crystal & system & theory & result \\
\hline
TS2 (GaCl2(H2O)-NH2 + HF, Ga–N cleavage, GaN cluster model, aq.) & 3 further explicit waters, etchant at 1 mol/L, a path on which the metal first binds the new group; at this point: Ga-N breaks and H transfer & B3LYP-D4/C-PCM & Ga–N distance to the leaving group 2.910 Å; magnitude of the imaginary wavenumber 148 cm^-1 \\
first activated complex formed as HF splits the gallium–nitrogen bond of Ga(OH)2(H2O)-NH2 (a cluster mimicking GaN) in aqueous solution & 3 further explicit waters, etchant at 1 mol/L, a path on which the metal first binds the new group; at this point: Ga-F forms and 3 H transfers & B3LYP-D4/C-PCM & Ga–N distance to the leaving group 2.055 Å; magnitude of the imaginary wavenumber 107 cm^-1; interatomic distance r(Ga-F) for the developing bond 2.320 Å; angle between the forming bond and the leaving-group bond 177 ° \\